At the r²SCAN level, the (110) surface of MgCu2-type SrAl2 (space group Fd-3m) (ending in SrAl over Al) shows an E_vac − EF of 2.83 eV. According to HSE, the (001) surface of In2Te5(I) (space group Cc) (ending in Te over Te and In, from the bulk band edges) has an electron affinity χ of 3.95 eV. At the r2SCAN with HSE06 band edges level, interstitial hydrogen in Ga8SbAs7 (space group F-43m, no. 216) (in the growth environment that most promotes this defect) shows a formation energy in the +1 charge state with the Fermi level at the valence band maximum of 1.55 eV and a formation energy in the -1 charge state with the Fermi level at the valence band maximum of 2.84 eV. At the r2SCAN+rVV10 level, Li2UCl6 (space group P-31c, no. 163) shows an enthalpy of formation of -2.15 eV atom⁻¹. According to r²SCAN, a vacancy–vacancy defect pair (Vac_Mo–Vac_Mo) in 2H-MoS2 (remark: v_Mo–v_Mo(-1) can rearrange into a lower defect; v_Mo–v_Mo can rearrange into a lower defect; the host may rearrange around v_Mo–v_Mo(-1)) has a complex binding energy (> 0 is attractive) for (Vac_Mo-Vac_Mo)^{-1} formed from Vac_Mo^{-1} + Vac_Mo^{0} of 2.57 eV. According to r2SCAN+rVV10, a self-trapped electron in Ba3Al3As5 (space group R-3c, no. 167) (remark: no self-trapped carrier was found) has an EST of 0.00 eV. According to r2SCAN+rVV10, a random alloy of Pb0.257Ba0.743Se (space group Fm-3m, no. 225) has an average volume per atom of 34.2 Å^3/atom. According to r²SCAN, Ni7Pt(1 1 0) (space group Fm-3m, no. 225) (terminated by Ni3Pt over 4 Ni) has an E_vac − EF of 4.40 eV. According to r²SCAN, Y3Pt2Si2(0 1 0) (space group Cmcm, no. 63) (terminated by 2 Y (out of Y2Pt) over Pt (out of Y2Pt) and 2 Si) has a mean tensile surface stress (τ11 + τ22)/2 of 0.9 N/m. At the HSE level, tin replacing bismuth in orthorhombic perovskite BiInO3 (space group Pna21, no. 33) shows an ε(+1/−1) − Ev of 2.29 eV and an Ec − ε(+1/−1) of 1.88 eV. According to r²SCAN, a random alloy of V0.25Ta0.75B2 (space group P6/mmm, no. 191) has an enthalpy of formation of -0.70 eV atom⁻¹. According to r2SCAN+rVV10 with HSE06 band edges, iodine replacing tellurium in SiAsTe3 (space group R-3, no. 148) (in the growth environment that most promotes this defect) (remark: further charges may be stable) has a formation energy in the +1 charge state with the Fermi level at the valence band maximum of 0.80 eV and a formation energy in the -1 charge state with the Fermi level at the valence band maximum of 2.80 eV.